| Compound | Space group | Case | Theory | Remark | Depth of the defect's deepest level from the nearer band edge [eV] | Acceptor transition level of the dopant relative to the valence-band maximum [eV] |
|---|---|---|---|---|---|---|
| NiAs-type MgTe | P63/mmc | Li on Mg's site | a hydrogen-like model (on r²SCAN+rVV10's band mass) | a hydrogen-like estimate | 0.02 | 0.02 |
| cubic ordered In0.875Ga0.125P | No. 216 | Zn_In center | a hydrogen-like model (on r²SCAN+rVV10's band mass) | a hydrogen-like estimate | 0.05 | 0.05 |